Relaxed structures from a DFT study of Mn on Sc's site in ScAl7N8 (Cm)

They can include metastable forms and reference structures, such as a clean host or a free molecule. Learned potentials proposed many of the starting structures, and made any amorphous part.

A periodic cell (Al28MnN32Sc3, charge -2, net moment 4 μB), relaxed in DD-RSH-CAM:
64
Lattice="-5.0116 6.3218 5.4805 5.0116 6.3218 -5.4805 -5.0257 6.3218 -5.484" pbc="T T T"
Al 0.008 11.073 -8.265
N -0.622 9.492 -7.444
Al -2.507 9.48 -7.334
Al -2.442 12.646 -7.294
N -0.532 12.642 -7.267
Mn -4.947 6.47 -5.563
Al -0.024 6.319 -5.467
N 1.909 6.32 -5.467
Al -4.962 9.307 -5.521
N -2.965 9.508 -5.463
Sc -0.045 9.485 -5.497
N 2.02 9.473 -5.489
N -2.955 12.647 -5.467
N -3.032 15.797 -5.455
Al -4.997 15.853 -5.451
Al -2.481 7.871 -4.564
N -0.583 7.82 -4.488
Al 2.53 7.895 -4.533
N -5.589 10.92 -4.529
Al -2.453 11.084 -4.525
N -0.568 11.149 -4.491
Al -2.446 14.207 -4.514
N -5.582 14.308 -4.532
N -5.597 17.328 -4.519
N -5.69 8 -4.398
Al -5.004 11.016 -2.76
Al -4.996 14.246 -2.761
N -3.098 4.743 -2.737
Al 0.022 4.779 -2.745
N 1.942 4.765 -2.727
Al -5.01 7.913 -2.727
N -3.086 7.916 -2.729
Al 0.02 7.889 -2.73
N 1.917 7.886 -2.698
N -3.103 11.035 -2.731
Al 0.022 11.087 -2.716
N -3.095 14.243 -2.722
N -0.697 12.582 -1.977
N -0.58 3.238 -1.865
Al -2.519 6.321 -1.853
N -0.634 6.334 -1.935
N -5.641 9.483 -1.892
N -5.54 12.639 -1.865
Al -2.461 3.18 -1.832
Al -7.525 9.48 -1.829
Al -2.442 9.485 -1.832
N -0.529 9.475 -1.829
Al -7.463 12.649 -1.823
Al -2.523 12.631 -1.826
N -3.016 6.316 0.012
Sc -0.001 6.286 -0.002
Sc -5.007 9.472 0.038
N -2.941 9.487 -0.007
N -7.856 12.623 -0.008
Al -4.978 6.33 0.068
Al -2.444 4.695 0.932
Al -2.438 7.921 0.928
Al -7.487 11.086 0.932
Al -2.42 11.084 0.918
N -5.573 7.815 1.043
N -5.592 11.147 0.985
N -3.066 4.743 2.749
N -3.024 7.893 2.719
Al -4.956 7.861 2.916

A periodic cell (Al28MnN32Sc3, charge -4, net moment 2 μB), relaxed in DD-RSH-CAM:
64
Lattice="-5.0116 6.3218 5.4805 5.0116 6.3218 -5.4805 -5.0257 6.3218 -5.484" pbc="T T T"
Al 0.001 11.082 -8.244
N -0.608 9.523 -7.392
Al -2.489 9.505 -7.327
Al -2.43 12.643 -7.276
N -0.519 12.643 -7.234
Al -0.116 6.321 -5.465
Al -4.945 9.274 -5.534
N 2.039 9.448 -5.509
N -2.949 9.516 -5.452
Sc -5.016 12.643 -5.483
N -2.942 12.643 -5.452
N -2.948 15.771 -5.452
Al -4.944 16.012 -5.534
N -2.726 6.321 -5.432
N 1.818 6.322 -5.444
Sc -0.025 9.513 -5.443
Al 2.55 7.863 -4.55
N -5.557 10.908 -4.582
N -5.558 14.378 -4.582
N -0.574 7.84 -4.475
N -5.658 7.924 -4.457
Al -2.465 7.891 -4.545
Al -2.426 11.096 -4.485
Al -2.426 14.191 -4.485
N -5.658 17.362 -4.457
N -0.539 11.166 -4.415
Al -5.01 7.882 -2.763
Al -5.063 11.004 -2.78
Al -5.063 14.283 -2.78
N -3.1 4.737 -2.729
Al 0.02 4.753 -2.727
N 1.927 4.781 -2.697
N -3.099 7.906 -2.729
Al 0.02 7.89 -2.727
N 1.927 7.861 -2.697
N -3.174 11.024 -2.739
N -3.174 14.262 -2.739
Al 0.1 11.192 -2.533
N -0.931 12.643 -1.968
N -0.577 3.2 -1.866
Al -2.509 6.321 -1.857
N -0.628 6.322 -1.933
N -5.62 9.442 -1.911
N -0.578 9.443 -1.866
N -5.571 12.643 -1.89
Al -2.463 3.147 -1.847
Al -7.501 9.46 -1.847
Al -2.463 9.496 -1.847
Al -7.603 12.643 -1.839
Al -2.688 12.643 -1.812
N -2.985 6.321 0.007
Sc -5.037 9.452 0.037
N -2.973 9.517 -0.029
Al -4.947 6.322 0.121
Al -2.405 4.666 0.898
Al -2.405 7.977 0.898
Al -7.476 11.074 0.936
Al -2.462 11.102 0.93
N -5.586 11.125 1.005
N -5.551 7.799 1.065
N -2.948 4.66 2.67
N -2.948 7.983 2.67
Al -4.911 7.773 2.947
Mn -4.808 6.321 5.215

A periodic cell (Al28MnN32Sc3, charge -3, net moment 3 μB), relaxed in DD-RSH-CAM with forces of up to 0.13 eV/Å left:
64
Lattice="-5.0116 6.3218 5.4805 5.0116 6.3218 -5.4805 -5.0257 6.3218 -5.484" pbc="T T T"
Al 0.035 11.12 -8.289
N -0.609 9.505 -7.475
Al -2.492 9.49 -7.346
N -0.545 12.64 -7.252
Al -2.448 12.652 -7.293
N 1.86 6.315 -5.472
Al -4.959 9.285 -5.503
N -2.899 9.543 -5.474
Sc -0.151 9.491 -5.488
N 1.924 9.499 -5.513
N -2.957 12.654 -5.458
N -3.02 15.779 -5.464
Al -4.986 15.859 -5.455
Mn -4.867 6.532 -5.404
Al -2.592 7.81 -4.565
N -0.618 7.801 -4.485
Al 2.405 7.91 -4.547
N -5.583 10.924 -4.539
Al -2.439 11.104 -4.51
N -0.562 11.18 -4.451
Al -2.437 14.207 -4.513
N -5.58 14.314 -4.536
N -5.606 17.332 -4.534
N -5.863 8.086 -4.425
Al -4.958 7.84 -2.854
Al -4.986 11.001 -2.77
Al -4.978 14.253 -2.768
N -3.069 4.739 -2.74
Al 0.022 4.756 -2.74
N 1.939 4.768 -2.725
Al -0.024 7.887 -2.727
N 1.867 7.877 -2.686
N -3.08 11.053 -2.717
Al 0.039 11.115 -2.682
N -3.078 14.24 -2.723
N -3.014 7.954 -2.648
N -0.628 6.31 -1.926
Al -7.507 9.46 -1.856
N -5.619 9.452 -1.93
Al -7.432 12.625 -1.869
N -5.519 12.637 -1.905
N -0.649 12.616 -1.891
Al -2.473 3.177 -1.821
N -0.575 3.207 -1.846
Al -2.509 6.33 -1.846
Al -2.413 9.507 -1.802
N -0.511 9.5 -1.815
Al -2.498 12.645 -1.797
N -7.74 12.544 -0.086
N -3.015 6.313 0.021
Sc 0.002 6.289 -0.001
Sc -5.001 9.45 0.001
N -2.94 9.501 0.014
Al -5.1 12.623 0.006
Al -4.974 6.331 0.066
Al -2.453 4.675 0.917
Al -2.437 7.927 0.927
Al -7.466 11.059 0.924
Al -2.434 11.099 0.922
N -5.567 7.814 1.047
N -5.577 11.103 0.99
N -3.055 4.729 2.727
N -3.029 7.892 2.723
Al -4.956 7.862 2.904

A periodic cell (Al28MnN32Sc3, charge +4, net moment 4 μB), relaxed in DD-RSH-CAM:
64
Lattice="-5.0116 6.3218 5.4805 5.0116 6.3218 -5.4805 -5.0257 6.3218 -5.484" pbc="T T T"
Al 0.069 11.141 -8.244
N -0.657 9.497 -7.591
Al -2.591 9.499 -7.361
Al -2.591 15.788 -7.361
Al -2.477 12.643 -7.291
N -0.534 12.643 -7.271
N -3.117 6.321 -5.472
N 1.93 6.321 -5.469
Al -4.928 9.453 -5.505
N -2.995 9.495 -5.479
Sc -0.059 9.484 -5.516
N 2.02 9.457 -5.48
N -3.026 12.643 -5.463
Al -4.928 15.834 -5.505
N -2.995 15.792 -5.479
Al 0.019 6.322 -5.439
N -5.545 7.826 -4.606
Al 2.493 7.876 -4.567
N -5.545 17.46 -4.606
N -0.617 7.818 -4.517
Al -2.485 7.928 -4.509
Al -2.459 11.102 -4.527
N -0.566 11.152 -4.469
Al -2.459 14.184 -4.527
N -5.612 10.85 -4.42
N -5.612 14.436 -4.42
N 1.949 4.768 -2.755
Al -4.942 7.824 -2.763
N 1.949 7.875 -2.755
N -3.075 4.731 -2.714
Al 0.031 4.778 -2.744
N -3.075 7.912 -2.714
Al 0.031 7.865 -2.744
Al 0.047 11.032 -2.715
Al -4.909 11.105 -2.705
N -3.033 11.07 -2.699
Al -4.909 14.182 -2.705
N -3.033 14.216 -2.699
N -5.669 9.468 -2.11
N -0.593 6.322 -1.893
Al -7.492 12.643 -1.878
Al -2.421 3.165 -1.811
N -0.508 3.182 -1.813
Al -2.477 6.321 -1.828
Al -2.421 9.478 -1.811
N -0.508 9.461 -1.813
N -5.572 12.643 -1.807
Al -2.517 12.643 -1.781
N -0.553 12.643 -1.76
N -2.961 6.321 0.04
Sc -5.071 9.481 -0.035
N -2.992 9.508 0.001
Mn -9.991 12.643 -0.022
Al -4.938 6.321 0.061
Sc -0.068 6.321 0.054
Al -2.519 11.089 0.913
Al -2.506 4.687 0.96
N -5.578 7.812 1.011
Al -2.506 7.956 0.96
Al -7.497 11.037 0.971
N -5.629 11.147 0.964
N -3.087 4.751 2.765
Al -4.965 7.933 2.766
N -3.087 7.892 2.765

A periodic cell (Al28MnN32Sc3, charge -3, net moment 5 μB), relaxed in DD-RSH-CAM:
64
Lattice="-5.0116 6.3218 5.4805 5.0116 6.3218 -5.4805 -5.0257 6.3218 -5.484" pbc="T T T"
Al 0.007 11.057 -8.267
N -0.61 9.456 -7.472
Al -2.494 9.468 -7.348
Al -2.432 12.646 -7.31
N -0.522 12.643 -7.284
N -2.865 6.3 -5.462
N 1.911 6.321 -5.465
Al -4.977 9.297 -5.529
N -2.953 9.505 -5.468
Sc -0.066 9.463 -5.516
N 1.992 9.461 -5.494
N -2.893 12.646 -5.5
N -3.022 15.8 -5.459
Al -5 15.863 -5.463
Al -0.026 6.32 -5.437
Sc -4.982 12.607 -5.355
Al -2.48 7.871 -4.551
N -5.64 10.845 -4.564
N -5.638 14.377 -4.562
N -0.585 7.82 -4.462
Al 2.528 7.898 -4.536
Al -2.447 11.093 -4.523
N -0.556 11.14 -4.504
Al -2.441 14.195 -4.512
N -5.597 17.344 -4.528
N -5.69 7.981 -4.403
Al -4.976 11.118 -2.826
Al -4.97 14.144 -2.825
N -3.099 4.745 -2.724
Al 0.021 4.789 -2.718
N 1.947 4.76 -2.733
Al -5.009 7.93 -2.729
N -3.084 7.912 -2.72
Al 0.022 7.88 -2.702
N 1.923 7.891 -2.704
N -3.064 11.018 -2.72
Al 0.018 11.083 -2.726
N -3.059 14.256 -2.713
N -0.689 12.585 -1.985
N -0.579 3.232 -1.87
N -0.617 6.335 -1.899
N -5.627 9.521 -1.918
Al -2.461 3.181 -1.827
Al -2.495 6.32 -1.835
Al -7.509 9.491 -1.843
Al -2.439 9.48 -1.824
N -0.526 9.482 -1.83
N -5.58 12.642 -1.776
Al -2.52 12.631 -1.835
Al -7.476 12.652 -1.798
Mn 0.075 0.156 -0.089
N -3.034 6.313 0.015
Sc -5.03 9.495 0.02
N -2.97 9.5 -0.01
Al -4.989 6.329 0.054
Al -2.463 4.682 0.926
Al -2.461 7.93 0.92
Al -2.425 11.082 0.915
N -5.564 7.821 1.029
Al -7.491 11.085 0.951
N -5.6 11.151 1.011
N -3.04 7.886 2.72
N -3.077 4.751 2.753
Al -4.964 7.867 2.904
